Ac3Po4 (I-43d)
functional: DFT (r2SCAN)
magnetic moment: 0.00 μB/atom

β-MoB2 (R-3m)
functional: DFT-PBEsol
magnetic moment: 0.00 μB/atom

CsS3ScZn (Cmcm)
functional: r2SCAN+rVV10
magnetic moment: 0.00 μB/atom

Nb4SiTe4 (Pbam)
functional: DFT (r2SCAN)
magnetic moment: 0.00 μB/atom

hexagonal lanthanum(III) phosphate
functional: DFT (r2SCAN)
magnetic moment: 0.00 μB/atom

AcAsTe (P21/m)
functional: r2SCAN+D4
magnetic moment: 0.00 μB/atom

Ir2Li5 (P4/mbm)
functional: r2SCAN+rVV10
magnetic moment: 0.00 μB/atom

CaCdK2P2 (Ibam)
functional: DFT (r2SCAN)
magnetic moment: 0.00 μB/atom

SbSi9 (I-4m2)
functional: r2SCAN+rVV10
magnetic moment: 0.00 μB/atom

Na3S3SbSe (R3m)
functional: DFT-PBEsol
magnetic moment: 0.00 μB/atom

BaGaGeH (P3m1)
functional: r2SCAN+rVV10
magnetic moment: 0.00 μB/atom

Br2Cd2Cl3Li (P3m1)
functional: r2SCAN+D4
magnetic moment: 0.00 μB/atom

ClF5H2 (Cm)
functional: r2SCAN+D4
magnetic moment: 0.00 μB/atom

CMn3OsTa2 (P4/mmm)
functional: DFT (r2SCAN)
magnetic moment: 0.72 μB/atom

AsCu2S4Sb (P21/m)
functional: DFT (r2SCAN)
magnetic moment: 0.00 μB/atom

BI4Li (I-4)
functional: r2SCAN+rVV10
magnetic moment: 0.00 μB/atom

Dy2Hg2Sn (P4/mbm)
functional: DFT (r2SCAN)
remark: 4f moments left out
magnetic moment: 0.00 μB/atom

CaF6Hg2Ti (Fm-3m)
functional: r2SCAN+rVV10
magnetic moment: 0.00 μB/atom

AlAs3CsH5O12 (Cc)
functional: DFT (r2SCAN)
magnetic moment: 0.00 μB/atom

Rh2O3(II)-type aluminium oxide
functional: DFT-PBEsol
magnetic moment: 0.00 μB/atom

Br6PbRb2Sn (Fm-3m)
functional: r2SCAN+rVV10
magnetic moment: 0.00 μB/atom

IInLi (P-1)
functional: r2SCAN+rVV10
magnetic moment: 0.00 μB/atom

LiNi2P2 (I4/mmm)
functional: DFT (r2SCAN)
magnetic moment: 0.00 μB/atom

Ga4As3P (P-43m)
functional: r2SCAN+rVV10
magnetic moment: 0.00 μB/atom